GGA-PBEsol gives orthorhombic ZnPb3SeTe3 (Amm2, orthorhombic) a lowest zone-center optical phonon frequency (negative if imaginary) of 27.10 cm^-1.

r²SCAN predicts that trigonal Ca2Au2AsBi (P3m1, trigonal) has a heat of formation of -0.8 eV per atom.

PET-MAD-S 1.6 (machine-learned potential) gives monoclinic InSc2Y3N6 (P2/m, monoclinic) a G_H of 112.5 GPa, an E_Hill of 274.7 GPa, an ω_max(Γ) of the simulation cell of 622.2 cm^-1, a mixing energy relative to Sc5InN6 and Y5InN6 in the P2/m structure of 62.17 meV/atom, a Poisson's ratio ν_H in the Hill approximation of 0.221 and a longitudinal sound velocity v_l (polycrystalline) of 7.386 km/s.

SevenNet-0 (machine-learned potential) predicts that tetragonal AlIn2Zr (I-4m2, tetragonal) has a mean atomic volume of 21 A^3/atom.

HSE predicts that tetragonal ordered HfIn0.5Ga0.5 (P4/mmm, tetragonal) has a B_0 of 110 GPa.

r²SCAN gives hexagonal Ni6BSi2 (P-62m, hexagonal) a D(E) averaged from about 0.2 eV below to about 0.2 eV above E_F of 0.435 states/eV per atom.

r²SCAN gives tetragonal Zn2AuZr3 (P4mm, tetragonal) a bulk resistivity at room temperature of 60 μΩ-cm.

r²SCAN gives Ca3PN3 (P4/mmm) a heat of formation of -0.9 eV per atom.

PET-OMat-S+D3(BJ) (machine-learned potential) gives MgCd2HgTe4 (Amm2) a B_0 of 38 GPa.

r²SCAN gives orthorhombic Bi4TeSO12 (C222, orthorhombic) a mean atomic volume of 14 A^3/atom.

r²SCAN gives rhombohedral Bi3Sb3WO12 (R3, rhombohedral) a directionally averaged hole effective mass (harmonic mean) of 1.248 m₀, an ω_max(Γ) of the simulation cell of 848.1 cm^-1 and a mixing energy relative to Bi6WO12 and Sb6WO12 in the R-3 structure of 9.157 meV/atom.

DFT-LDA predicts that monoclinic YClBr2 (C2/m, monoclinic) has a mean atomic volume of 31 A^3/atom.